DFT results

Q: What does PBEsol + Boltzmann transport with a constant mean free path give for Na2In in C2221 (r2SCAN structure, axes a < c < b) (remark: not checked against measurements; its Fermi surface is small, so slight doping could change this greatly)?
A: The orbital contribution to the transverse MR ratio (3-axis avg., B·λ = 100 T·nm) is 4.6 %, the orbital contribution to the transverse MR ratio (3-axis avg., B·λ = 1000 T·nm) is 170 %, the orbital Δρ∥/ρ0 averaged over three axes at Bℓ = 100 T·nm is 1.4 % and the orbital Δρ∥/ρ0 averaged over three axes at Bℓ = 1000 T·nm is 14 %.

Q: What does PBEsol + Boltzmann transport with a constant mean free path give for HfGa2 in I41/amd (r2SCAN structure) (remark: not checked against measurements)?
A: The orbital contribution to the transverse MR ratio (3-axis avg., B·λ = 100 T·nm) is 3.3 %, the orbital contribution to the transverse MR ratio (3-axis avg., B·λ = 1000 T·nm) is 61 %, the orbital Δρ∥/ρ0 averaged over three axes at Bℓ = 100 T·nm is 1.3 % and the orbital Δρ∥/ρ0 averaged over three axes at Bℓ = 1000 T·nm is 23 %.